Simulation summary

| Formula | Symmetry | System | expt. | Method | Result |
|---|---|---|---|---|---|
| Cu5Ge | P-62m | spin-orbit: if heavy | - | DFT (r2SCAN) | phonon-limited resistivity along the most conductive direction at 300 K 5.40 μΩ·cm; maximum-to-minimum directional resistivity ratio 1.63; ρph(77 K) from Ziman's formula (r2SCAN, with any SOC correction) 1.22 μΩ·cm; relative increase in electron-phonon resistivity with temperature at 300 K in r²SCAN (spin-orbit correction included, if any) 0.356 % per K; Drude relaxation time at 300 K (r2SCAN, with any spin-orbit correction) 12.8 fs; Drude plasma energy at the r2SCAN level, with any correction for the spin-orbit interaction 7.27 eV |
| tetragonal Li2YTa2O7 (lithium yttrium tantalum oxide) | I4/mmm, No. 139 | - | - | DFT (r2SCAN) | a-axis plasma energy ħω_p 3.43 eV; b-axis plasma energy ħω_p 3.43 eV; c-axis plasma energy ħω_p 0.13 eV |
| RhAs | Pnma | - | superconducting temperature 0.58 K (B31) | isotropic Eliashberg theory in PBEsol | superconducting transition temperature from isotropic Eliashberg theory 0.3 K |
| tetragonal AgHg2InSe4 (silver mercury indium selenide) | I-42m, No. 121 | - | - | r2SCAN+rVV10 | cell volume per atom 28.3 Å³ per atom |
| monoclinic Fe3CoB4 (iron cobalt boride) | Pm, No. 6 | - | - | r2SCAN, with independent particles | extinction coefficient κ of the film at a wavelength of 365 nm 2.15; film refractive index at 365 nm 2.44 |
| hexagonal BaOTeZn | P63mc, No. 186 | - | - | PBEsol, with HSE06's band energies | τm (holes) 11 fs; mobility of holes in the c direction for tetragonal, trigonal or hexagonal symmetry 4 cm2/V·s; mobility of holes along the most favourable axis, computed using full matrix elements 69 cm2/V·s; p-type Seebeck coefficient magnitude predicted by that model for 10¹⁸ carriers/cm³ 410 μV K⁻¹; HSE06 valence-band density-of-states mass 0.64 m_e; ab-plane electron mobility μe for tetragonal, trigonal or hexagonal symmetry 220 cm2/V·s |
| cubic Ac-Bi compound AcBi | Fm-3m, No. 225 | - | - | DFT (r2SCAN) | cell volume per atom 41.1 Å³ per atom |
| B20 manganese monosilicide | P213, No. 198 | - | - | r2SCAN+rVV10, with independent particles | extinction coefficient κ of the film at a wavelength of 248 nm 1.73; film refractive index at 248 nm 2.92 |